Simulation summary

(100)-oriented Ba1 Bi1 Ge1 Pt2 surface in P2_1/m, slab thickness = 9.5 Å by HSE06 hybrid DFT (remark: doubtful: it includes the strain energy of another functional's geometry) -> surface energy σ 0.63 J m⁻²
Ag3 La1 Pt2 in P6/mmm, neutral vacant lanthanum site (Va_La), 36 atoms per supercell, pure elements as reference by DFT (PBEsol) -> E_form 5.10 eV
Hf4 Se10 Ta1 in P-3m1 by rVV10 -> density of states within about 0.4 eV of the Fermi energy 0.244 states/eV per atom, Hill shear modulus 23.96 GPa, Young's modulus E in the Hill approximation 59.13 GPa, elastic tensor component C11 113.1 GPa, elastic tensor component C12 24.74 GPa, elastic tensor component C13 11.89 GPa
Al1 Zn7 in I4/mmm by DFT (PBEsol) -> computed E_gap 0.00 eV
O8 Ti4 V1 in C2/m, neutral vacant titanium site (Va_Ti) (site 3 of 3), 26-atom supercell by r2SCAN+rVV10 -> density of states within about 0.4 eV of the Fermi energy 0.244 states/eV per atom, spin polarization around the Fermi energy -19.42 %, total spin moment ms of the cell 1.148 μB, largest on-site spin moment 1.278 μB
Ba2 Cr2 O8 Sr1 in R3m, fluorine substitutional on oxygen (F_O) (site 1 of 4), 1 out of 16 by r2SCAN+rVV10 -> density of states within about 0.4 eV of the Fermi energy 0.314 states/eV per atom, spin polarization around the Fermi energy 100 %, total spin moment ms of the cell 5 μB, largest on-site spin moment 1.514 μB
Co2 Fe2 Ge1, thin (0001)-oriented layer, thickness t ≈ 12 Å (ordered-cell indices), Ru substitution at the outermost Fe sites by HSE06 hybrid DFT -> magnetic moment per atom 1.73 μB per atom
Ca3 Mg1 O4 in Cmmm by GW (G0W0@PBEsol) -> computed largest eigenvalue gap in the neighborhood of the Fermi level 5.891 eV, computed gap between the highest occupied and lowest unoccupied levels 5.891 eV
Ag6ZnGa5 in C2/m, (010) surface, 4.4 Å film by HSE06 hybrid DFT (remark: doubtful: it includes the strain energy of another functional's geometry) -> surface energy σ 0.82 J m⁻²
Bi1 In1 Sb1 in P6_3/mmc by r2SCAN+rVV10 (remark: doubtful: the cell and its end members may not have kept one structure) -> formation energy referenced to the P6/mmm phases of InBi2 and InSb2 -2.491 meV per atom
Au1 Cd1 Cs2 O1 in P-1 by DFT (PBEsol) -> density of states within about 0.4 eV of the Fermi energy 0.202 states/eV per atom
Ba1 Pd1 Te1 in I4_1md by DFT (PBEsol) (remark: doubtful) -> reciprocal of the direction-averaged inverse hole effective mass 0.438 m0
GaAlS3 in R32, neutral Al vacancy, 70-atom cell, from the pure elements by PET-OMat-S (machine-learned potential) -> E_form 4.65 eV
KLiHgF6 in P312 by PET-MAD-S 1.6 (machine-learned potential) -> wavenumber of the lowest-lying optical phonon at the Brillouin zone centre (negative if imaginary) 88.52 cm^-1
Cu1 Rh2 W1 in I4/mmm by DFT (PBEsol) -> ΔEf -0.16 eV atom⁻¹
Cr1 Cu4 Se4 in I-42m by HSE06 hybrid DFT -> largest on-site spin moment 3.096 μB
Cs1 Ga1 Se2 in C2, neutral vacant cesium site (Va_Cs), 32-atom supercell by SCAN+rVV10 -> computed largest eigenvalue gap in the neighborhood of the Fermi level 2.796 eV, computed gap between the highest occupied and lowest unoccupied levels 0.000 eV
ordered PbS0.5Se0.5, atomically thin sheet by HSE06@PBE -> computed E_gap 2.01 eV
Ag1 Ni2 Si1, thin (110)-oriented layer, thickness t ≈ 8 Å (ordered-cell indices), Zn substitution at the outermost Ag sites by DFT (PBEsol) -> WF 4.67 eV
(110)-oriented Cr1 H6 Rb3 surface in Fm-3m, slab thickness = 12.3 Å by r2SCAN meta-GGA -> ionization potential (IP) 3.65 eV
Hf4SSeTe6 in Pm, neutral Hf interstitial, 24-atom cell by HSE06+D3(BJ) -> computed largest eigenvalue gap in the neighborhood of the Fermi level 0.253 eV, computed gap between the highest occupied and lowest unoccupied levels 0.000 eV
Fr2 Pt1 Te2 in Immm, neutral vacant platinum site (Va_Pt), 35 atoms per supercell, pure elements as reference by MS-PBEl (remark: doubtful: it includes the strain energy of another functional's geometry) -> E_form 1.92 eV
Cr3 Mn3 O8 in C2/m, tungsten substitutional on chromium (W_Cr) (site 1 of 2), 1 out of 6 by PBEsol+U (remark: not the ground state) -> computed largest eigenvalue gap in the neighborhood of the Fermi level 0.271 eV, computed gap between the highest occupied and lowest unoccupied levels 0.000 eV
ordered ZnSe0.75Te0.25 in I-42m by HSE06 hybrid DFT -> volume per atom 24.5 A^3/atom